DFT results

At the r2SCAN meta-GGA level, interstitial F at the Σ9 (221)[1-10] symmetric tilt grain boundary in fluorite CoSi2 (one solute atom per 1.27 nm²) (remark: not checked against measurements) shows a ground-state-site segregation energy from an interstitial site in bulk CoSi2 (negative if energetically favourable) of -1.56 eV.